First-principles data

## amorphous SiO₂ with a surface Si-CH₃ density of 4.1 nm⁻², intact adsorbed 1,3-dimethylimidazol-2-ylidene, θ = 0.69 nm⁻²
r2SCAN on r2SCAN+rVV10 geometries results
remark: one small patch, and a learned potential made the glass
vacuum level (VL) shift due to the adsorbate, referenced to the adsorbate-free surface: -0.77 eV

## amorphous Al2O3 with 7.2 OH per nm², intact adsorbed EtOH, coverage 0.90 per nm²
r2SCAN on r2SCAN+rVV10 geometries results
remark: one small patch, and a learned potential made the glass; the surface is metastable, as it has a lower form
vacuum level (VL) shift due to the adsorbate, referenced to the adsorbate-free surface: -0.73 eV

## hydroxylated (001) surface of monoclinic HfO₂ with 7.6 bridging OH groups per nm², adsorbed product of the step O-H* + Hf(NEtMe)4 → O-Hf(NEtMe)3* + HNEtMe, θ = 0.95 nm⁻²
r2SCAN on r2SCAN+rVV10 geometries results
remark: the product may have lower forms
vacuum level (VL) shift due to the adsorbate, referenced to the adsorbate-free surface: -0.52 eV

## β-Si₃N₄(0001) surface with 6.0 NH₂ and 6.0 NH groups per nm², intact adsorbed HF, θ = 0.67 nm⁻²
r2SCAN on r2SCAN+rVV10 geometries results
vacuum level (VL) shift due to the adsorbate, referenced to the adsorbate-free surface: 0.53 eV

## InGaZnO₄ (amorphous, bare surface), intact adsorbed Hf(NMe2)4, θ = 0.86 nm⁻²
r2SCAN on r2SCAN+rVV10 geometries results
remark: one small patch, and a learned potential made the glass; partly dissociated, with a bond stretched by over 18%
vacuum level (VL) shift due to the adsorbate, referenced to the adsorbate-free surface: -1.49 eV

## (2×1)-reconstructed Si(100) surface with one Si–OH and one Si–H per dimer, all Si–OH on the same side of the row, reacted acetone (turned into C3H7O (with H from the slab, on Si)), θ = 0.85 nm⁻²
r2SCAN on r2SCAN+rVV10 geometries results
remark: other products may be lower
vacuum level (VL) shift due to the adsorbate, referenced to the adsorbate-free surface: -0.09 eV

## (0001)-oriented wurtzite-phase ZnO, surface-hydroxylated to 5.6 bridging OH groups/nm², adsorbed product of the step O-H* + HfCl4 → O-HfCl3* + HCl, θ = 0.92 nm⁻²
r2SCAN on r2SCAN+rVV10 geometries results
remark: the slab has an unscreened polarization field; the product may have lower forms
vacuum level (VL) shift due to the adsorbate, referenced to the adsorbate-free surface: 2.44 eV

## clean (1̄11)-oriented monoclinic ZrO₂ surface, intact adsorbed HfCl4, θ = 0.75 nm⁻²
r2SCAN on r2SCAN+rVV10 geometries results
remark: partly dissociated, with a bond stretched by over 18%
vacuum level (VL) shift due to the adsorbate, referenced to the adsorbate-free surface: 0.94 eV

## bare MgO (100) substrate, intact adsorbed ZnEt2, θ = 0.71 nm⁻²
r2SCAN on r2SCAN+rVV10 geometries results
vacuum level (VL) shift due to the adsorbate, referenced to the adsorbate-free surface: 0.35 eV

## (2×1)-reconstructed Ge(100) surface with one Ge–OH and one Ge–H per dimer, all Ge–OH on the same side of the row, adsorbed product of the step O-H* + SiH3(NiPr2) → O-SiH3* + HNiPr2, θ = 0.78 nm⁻²
r2SCAN on r2SCAN+rVV10 geometries results
remark: the product may have lower forms
vacuum level (VL) shift due to the adsorbate, referenced to the adsorbate-free surface: 0.09 eV

## bare GaAs(110), adsorbed product of the step SiMe3(NMe2) → SiMe3* + NMe2*, coverage 0.74 per nm²
r2SCAN on r2SCAN+rVV10 geometries results
remark: the product may have lower forms
vacuum level (VL) shift due to the adsorbate, referenced to the adsorbate-free surface: -0.48 eV

## hydroxylated hexagonal La2O3(0001), with 10.0 OH per nm², adsorbed product of the step O-H* + MoO2Cl2 → O-MoO2Cl* + HCl, coverage 0.83 per nm²
r2SCAN on r2SCAN+rVV10 geometries results
remark: one of several forms of this termination; the surface is metastable, as it has a lower form; the product may have lower forms
vacuum level (VL) shift due to the adsorbate, referenced to the adsorbate-free surface: 1.28 eV